Within HSE06 ΔSCF on r2SCAN+rVV10 geometries, a surface O atom (bonded to 2 Ti, and to Si of the adsorbate; 1.1 Å below the adsorbate-free surface's top heavy atom) beside intact adsorbed trisilylamine on hydroxylated anatase TiO2(001) surface (4.7 terminal OH/nm²) (coverage 0.78 per nm²) (remark: its lab check passed, but had no case like this; the real surface's full reconstruction is left out) is found to have an O 1s binding energy (referenced to the vacuum level of the adsorbate-free surface, calibrated to one measured line) of 536.60 eV and an O 1s core-level shift with respect to the substrate line of 0.84 eV.
Within r2SCAN ΔSCF on r2SCAN+rVV10 geometries, an O atom (bonded to H and C; donating an H bond to O) of intact adsorbed acetylacetone (enol) on fluorinated wurtzite ZnO(10-10), with 11.9 F per nm² (coverage 0.75 per nm²) (remark: its lab check passed, but had no case like this; the surface is metastable, as it has a lower form; at best metastable, as a reacted form is lower; a bond of the surface opens) is found to have an O 1s binding energy (referenced to the vacuum level of the adsorbate-free surface, calibrated to one measured line) of 540.09 eV, an O 1s core-level shift with respect to the substrate line of 2.92 eV, an initial-state contribution to the O 1s core-level shift relative to the substrate peak of 1.42 eV and an O 1s core-level shift from the substrate line (final-state part only) of 1.50 eV.
A surface O atom (bonded to H and 2 Zr; 0.1 Å above the adsorbate-free surface's top heavy atom) beside reacted SiMe3(OH) (split into C3H9OSi (on Zr) and H (on O)) on bare monoclinic-phase ZrO2 (-111) substrate (coverage 0.75 per nm²) was studied in PBEsol ΔSCF on r2SCAN+rVV10 geometries (remark: its lab check passed, but had no case like this; other products may be lower), where its O 1s binding energy (referenced to the vacuum level of the adsorbate-free surface, calibrated to one measured line) equals 536.56 eV and its O 1s core-level shift with respect to the substrate line equals 1.22 eV.
A surface O atom (bonded to Mo of the adsorbate; 4.3 Å above the adsorbate-free surface's top heavy atom) beside reacted MoF6 (split into F5MoO (with O from the slab, on Hf) and F (on Hf)) on (001)-oriented monoclinic HfO2 after surface hydroxylation (7.6 × 10¹⁴ OH/cm² in bridging sites) (coverage 0.95 per nm²) was studied in r2SCAN ΔSCF on r2SCAN+rVV10 geometries (remark: its lab check passed, but had no case like this; other products may be lower; less sure, as electrons probably drifted into a level that the hole pulls down), where its O 1s binding energy (referenced to the vacuum level of the adsorbate-free surface, calibrated to one measured line) equals 537.50 eV, its O 1s core-level shift with respect to the substrate line equals 2.20 eV and its O 1s core-level shift from the substrate line (final-state part only) equals 0.37 eV.
An O atom (in CHO2Ru; bonded to C and Ru; accepting an H bond from O; one of 2 alike) of the adsorbed product of the step O-Ru(C5H5)* + HCOOH → O-Ru(O2CH)* + CpH (earlier: RuCp2 binds at O-H and loses Cp as CpH) on α-cristobalite SiO2(101) with 4.9 single silanols per nm² (coverage 0.61 per nm²) was studied in r2SCAN ΔSCF on r2SCAN+rVV10 geometries (remark: its lab check passed, but had no case like this; the product may have lower forms), where its O 1s binding energy (referenced to the vacuum level of the adsorbate-free surface, calibrated to one measured line) equals 538.33 eV, its O 1s core-level shift with respect to the substrate line equals 0.36 eV, its initial-state contribution to the O 1s core-level shift relative to the substrate peak equals 0.81 eV and its O 1s core-level shift from the substrate line (final-state part only) equals -0.45 eV.
Within r2SCAN ΔSCF on r2SCAN+rVV10 geometries, a surface O atom (bonded to H and In, and to Sn of the adsorbate; donating an H bond to O; 0.2 Å above the adsorbate-free surface's top heavy atom) beside the adsorbed product of the step O-Sn(OMe)3* + H2O → O-Sn(OH)(OMe)2* + MeOH (earlier: Sn(OMe)4 monomer binds at O-H and loses OMe as MeOH) on amorphous InGaZnO4 surface with OH at an areal density of 6.9 nm⁻² (coverage 0.86 per nm²) (remark: its lab check passed, but had no case like this; one small patch, and a learned potential made the glass; the surface is metastable, as it has a lower form; the product may have lower forms) is found to have an O 1s binding energy (referenced to the vacuum level of the adsorbate-free surface, calibrated to one measured line) of 536.09 eV, an O 1s core-level shift with respect to the substrate line of 1.55 eV, an initial-state contribution to the O 1s core-level shift relative to the substrate peak of 0.66 eV and an O 1s core-level shift from the substrate line (final-state part only) of 0.89 eV.
A surface O atom (bonded to H and Ga, and to Zr of the adsorbate; 0.2 Å below the adsorbate-free surface's top heavy atom) beside the adsorbed product of the step O-H* + ZrCp(NMe2)3 → O-Zr(C5H5)(NMe2)2* + HNMe2 on OH-terminated β-Ga2O3(010) with 5.8 terminal and 5.8 bridging hydroxyls per nm² (coverage 0.73 per nm²) was studied in r2SCAN ΔSCF on r2SCAN+rVV10 geometries (remark: its lab check passed, but had no case like this; the product may have lower forms), where its O 1s binding energy (referenced to the vacuum level of the adsorbate-free surface, calibrated to one measured line) equals 537.23 eV, its O 1s core-level shift with respect to the substrate line equals 1.49 eV, its initial-state contribution to the O 1s core-level shift relative to the substrate peak equals 0.70 eV and its O 1s core-level shift from the substrate line (final-state part only) equals 0.79 eV.
An O atom (bonded to 2 Si at 1.65 Å with an angle of 123°; 2.9 Å from the defect's centre; 3.3 Å into the amorphous SiO2 from the electrode's outer plane) at C on O's site (1.4 Å outside the electrode's outer plane) in a stack of Mo(110)/a-SiO2/Mo(110) stack with 1.8 extra O atoms per nm² was studied in PBEsol ΔSCF on r2SCAN geometries (remark: atoms' shifts narrowly missed their lab check; one small model of the interface; the stack has a lower, rebuilt form; the oxide's binding energies are probably too high), where its O 1s BE (vs. E_F, calibrated to one measured line) equals 531.66 eV.